Formula, Space group, Theory, Remark, net spin moment [μB/atom]
BeSiP, R-3m, r²SCAN, -, 0.00
orthorhombic AgF₂, Pna2₁, r²SCAN, -, 0.00
tetragonal Li₇AsSe₂, I4/mmm, r²SCAN+rVV10, -, 0.00
tetragonal KAuI₂, I4̄2m, r²SCAN+rVV10, -, 0.00
zinc-blende HgSe, -, GGA-PBE, -, 0.00
hexagonal RbPbLu₄Te₄, P6₃/mmc, r²SCAN, -, 0.00
trigonal Ag₄PbSnTe₄, P3̄m1, HSEsol, -, 0.00
hexagonal Sc₂Co, P6₂22, GGA-PBEsol, -, 0.00
tetragonal LaOsBN, P4/nmm, GGA-PBE, -, 0.00
tetragonal TlF₃, I4/mcm, r²SCAN, -, 0.00
monoclinic PdCrCl₆, C2, r²SCAN+U, -, 0.00
Ce2Mn2Cu15, R-3m, GGA-PBE, -, 0.00
PbFCl-type CaClF, -, r²SCAN0, -, 0.00
monoclinic SmHS₂, P2₁/m, r²SCAN, 4f moments left out, 0.00
hexagonal YHf₃N₄, P6₃/mmc, r²SCAN, -, 0.00
trigonal Na₂PdC₂, P3̄m1, r²SCAN, -, 0.00